Simulation summary

Crystal  Space group  System  Method  Energy of substitution [eV]
Ge7Si5  P3m1, No. 156  As_Si (site 2 of 5), 1/15 substitution  PET-OMat-S (machine-learned potential)  0.2